DFT results

When the cleavage of the Hf-N bond by aqueous F⁻ in the Hf(OH)3-NH2 cluster model of an oxidized Hf nitride surface (3 additional explicit waters, etchant concentration 1 mol/L, via initial coordination of the entering group to the metal) is calculated with PBE0-D3(BJ)/SMD//B3LYP-D4 (remark: this method missed its lab check; the metal has fewer neighbors than in many solids, so may react far more easily than its film; the metal may hold too few waters; ωB97M-V's barriers on metals are below measured ones), the ΔG‡ at 25 °C (maximum rise in G from the reactants or any prior minimum) is 42.1 kJ mol⁻¹ and the log10 of the reaction rate per bond in 1/s from the Eyring equation at 25 °C with 1 M etchant is 5.4.
When the aqueous Hf(OH)2F-OHf(OH)3 + H2O2 reaction (Hf–O cleaved, etchant O–O bond preserved, HfO2 cluster model) (extra explicit H2O: 3, etchant: 1 mol/L, path: alternative to lowest found, mechanism: metal binds incoming group first) is calculated with PBE0-D3(BJ)/SMD//B3LYP-D4 (remark: this method missed its lab check; rough, as a constrained structure stands in for a saddle; the metal has fewer neighbors than in many solids, so may react far more easily than its film; the metal may hold too few waters; ωB97M-V's barriers on metals are below measured ones; forms with a further bridge, which can be much lower, were left out), the ΔG‡ at 25 °C (maximum rise in G from the reactants or any prior minimum) is 51.4 kJ mol⁻¹.
When Ge-Ge bond cleavage in GeH(GeH3)2-GeH3 (a cluster model of germanium) by HF2⁻ in aqueous solution (extra explicit waters: 3, etchant: 1 M, mechanism: direct (no adduct), path: alternative to the lowest found) is calculated with ωB97M-V/C-PCM//B3LYP-D4 (remark: this method missed its lab check; rough, as a constrained structure stands in for a saddle; ωB97M-V's barriers for Ge and SiGe are far above those from measured etch rates), the ΔG‡ at 25 °C (maximum rise in G from the reactants or any prior minimum) is 172.3 kJ mol⁻¹.
We ran PBE0-D3(BJ)/SMD//B3LYP-D4 on the aqueous Ge(GeH3)3–H + H2O reaction (Ge–H cleavage, germanium cluster model) (neat H₂O, direct path not via an adduct, 3 added explicit H₂O) (remark: this method missed its lab check; ωB97M-V's barriers for Ge and SiGe are far above those from measured etch rates) and found that its ΔG‡ at 25 °C (maximum rise in G from the reactants or any prior minimum) is 188.5 kJ mol⁻¹ and its log10(k_Eyring/s⁻¹) per bond at 25 °C in pure water is -20.2.